[HSE06 + spin-orbit coupling] orthorhombic Sr4SbNTe (Cmcm, no. 63), holes in the valence band: S at carrier concentration 1e+18 cm⁻³ and T = 900 K = 611 uV/K, S at carrier concentration 1e+19 cm⁻³ and T = 900 K = 420 uV/K, S at carrier concentration 1e+20 cm⁻³ and T = 900 K = 235 uV/K, S at carrier concentration 1e+21 cm⁻³ and T = 900 K = 95 uV/K
[r²SCAN + spin-orbit coupling] Cu2MgSn3S8 (R-3m), electrons (remark: The undoped crystal's own electrons and holes change the coefficient by 10 μV/K or more up to 10¹⁹ per cm³ at 900 K, and the second set's often at heavier doping and lower temperature too. Those values hang on the gap, and on giving electrons and holes the same relaxation time. r2SCAN usually makes a gap too narrow. HSE06 gives these bands a gap of 1.40 eV): S at carrier concentration 1e+18 cm⁻³ and T = 900 K = -334 uV/K, S at carrier concentration 1e+19 cm⁻³ and T = 900 K = -427 uV/K, S at carrier concentration 1e+20 cm⁻³ and T = 900 K = -272 uV/K, S at carrier concentration 1e+21 cm⁻³ and T = 900 K = -103 uV/K
[r²SCAN + spin-orbit coupling] BiPtSbO6 (P-31c), holes: S at carrier concentration 1e+18 cm⁻³ and T = 900 K = 768 uV/K, S at carrier concentration 1e+19 cm⁻³ and T = 900 K = 572 uV/K, S at carrier concentration 1e+20 cm⁻³ and T = 900 K = 373 uV/K, S at carrier concentration 1e+21 cm⁻³ and T = 900 K = 175 uV/K
[HSE06 + spin-orbit coupling] trigonal Mg2Al2S5 (magnesium aluminum sulfide) (P-3m1, no. 164), conduction electrons: S at carrier concentration 1e+18 cm⁻³ and T = 900 K = -694 uV/K, S at carrier concentration 1e+19 cm⁻³ and T = 900 K = -496 uV/K, S at carrier concentration 1e+20 cm⁻³ and T = 900 K = -300 uV/K, S at carrier concentration 1e+21 cm⁻³ and T = 900 K = -121 uV/K
[r²SCAN + spin-orbit coupling] monoclinic barium titanate (P21/m, no. 11), conduction electrons: S at carrier concentration 1e+18 cm⁻³ and T = 900 K = -781 uV/K, S at carrier concentration 1e+19 cm⁻³ and T = 900 K = -583 uV/K, S at carrier concentration 1e+20 cm⁻³ and T = 900 K = -384 uV/K, S at carrier concentration 1e+21 cm⁻³ and T = 900 K = -187 uV/K
[r²SCAN + spin-orbit coupling] Ag2GeTe2Se (Cmc21), holes (remark: The undoped crystal's own electrons and holes change the coefficient by 10 μV/K or more up to 10¹⁸ per cm³ at 300 K, up to 10¹⁹ at 600 K and up to 10²⁰ at 900 K, and the second set's often at heavier doping and lower temperature too. Those values, of which some even have their sign reversed, hang on the gap, and on giving electrons and holes the same relaxation time. r2SCAN usually makes a gap too narrow. HSE06 gives these bands a gap of 0.53 eV): S at carrier concentration 1e+18 cm⁻³ and T = 900 K = -69 uV/K, S at carrier concentration 1e+19 cm⁻³ and T = 900 K = -31 uV/K, S at carrier concentration 1e+20 cm⁻³ and T = 900 K = 207 uV/K, S at carrier concentration 1e+21 cm⁻³ and T = 900 K = 114 uV/K
[r²SCAN + spin-orbit coupling] AgCuAl2Te4 (I-42m), electrons (remark: The undoped crystal's own electrons and holes change the coefficient by 10 μV/K or more up to 10¹⁸ per cm³ at 900 K, and the second set's often at heavier doping and lower temperature too. Those values hang on the gap, and on giving electrons and holes the same relaxation time. r2SCAN usually makes a gap too narrow. HSE06 gives these bands a gap of 1.30 eV): S at carrier concentration 1e+18 cm⁻³ and T = 900 K = -536 uV/K, S at carrier concentration 1e+19 cm⁻³ and T = 900 K = -355 uV/K, S at carrier concentration 1e+20 cm⁻³ and T = 900 K = -191 uV/K, S at carrier concentration 1e+21 cm⁻³ and T = 900 K = -95 uV/K
[r²SCAN + spin-orbit coupling] trigonal hafnium tungstate (P-3m1, no. 164), conduction electrons: S at carrier concentration 1e+18 cm⁻³ and T = 900 K = -680 uV/K, S at carrier concentration 1e+19 cm⁻³ and T = 900 K = -482 uV/K, S at carrier concentration 1e+20 cm⁻³ and T = 900 K = -289 uV/K, S at carrier concentration 1e+21 cm⁻³ and T = 900 K = -128 uV/K
[r²SCAN + spin-orbit coupling] pabstite (BaSnSi3O9), holes in the valence band: S at carrier concentration 1e+18 cm⁻³ and T = 900 K = 792 uV/K, S at carrier concentration 1e+19 cm⁻³ and T = 900 K = 594 uV/K, S at carrier concentration 1e+20 cm⁻³ and T = 900 K = 396 uV/K, S at carrier concentration 1e+21 cm⁻³ and T = 900 K = 197 uV/K
[r²SCAN + spin-orbit coupling] rhombohedral KTlO2 (potassium thallium oxide) (R-3m, no. 166), holes in the valence band (remark: The undoped crystal's own electrons and holes change the coefficient by 10 μV/K or more up to 10¹⁸ per cm³ at 900 K, and the second set's often at heavier doping and lower temperature too. Those values hang on the gap, and on giving electrons and holes the same relaxation time. r2SCAN usually makes a gap too narrow. HSE06 gives these bands a gap of 2.04 eV): S at carrier concentration 1e+18 cm⁻³ and T = 900 K = 782 uV/K, S at carrier concentration 1e+19 cm⁻³ and T = 900 K = 692 uV/K, S at carrier concentration 1e+20 cm⁻³ and T = 900 K = 495 uV/K, S at carrier concentration 1e+21 cm⁻³ and T = 900 K = 298 uV/K
[r²SCAN + spin-orbit coupling] Ba2ZnS3 (Pnma), holes: S at carrier concentration 1e+18 cm⁻³ and T = 900 K = 722 uV/K, S at carrier concentration 1e+19 cm⁻³ and T = 900 K = 524 uV/K, S at carrier concentration 1e+20 cm⁻³ and T = 900 K = 328 uV/K, S at carrier concentration 1e+21 cm⁻³ and T = 900 K = 150 uV/K
[r²SCAN + spin-orbit coupling] quartz-type boron phosphate (P3121, no. 152), conduction electrons: S at carrier concentration 1e+18 cm⁻³ and T = 900 K = -560 uV/K, S at carrier concentration 1e+19 cm⁻³ and T = 900 K = -363 uV/K, S at carrier concentration 1e+20 cm⁻³ and T = 900 K = -177 uV/K